DFT results

formula, space group, system, lab value, theory, theoretical smallest valence-to-conduction band gap at the same k-point [eV]
Ga2Al3Sb3As2, Imm2, -, -, DD-RSH-CAM, 1.351
Ca₂LaTaO₆, "R3̄, no. 148", -1.6% (0001) biaxial strain, -, r2SCAN, 4.843
Ag₂Ga₂SSe₃, "C2, no. 5", -, -, LDA, 0.428
SnSiO₃, "R3̄, no. 148", -, -, DD-r²SCANH, 4.853
KCuO, "I4/mmm, no. 139", -3% (001) biaxial strain, -, DD-r²SCANH, 4.050
In2Ga2BAs5, I-4m2, +1.5% uniaxial strain along [110], -, HSE06, 0.533
Li3N, Pm-3m, -, -, PBEsol, 1.668
CaB₂S₄, "Cccm, no. 66", -, -, r2SCAN, 2.537
chalcopyrite zinc tin arsenide, -, -1% (001) biaxial strain, unstrained ZnSnAs2 (I-42d): band gap = 0.7 eV, GW (G0W0@HSE06), 0.790
B₃As₂Sb, "I4̄m2, no. 119", -2% (001) biaxial strain, -, DD-RSH-CAM, 1.625
post-perovskite calcium tin oxide, -, -1% [100] uniaxial strain, -, r2SCAN, 3.437
Mg2ZrO4, C2/m, -, -, HSE06, 5.609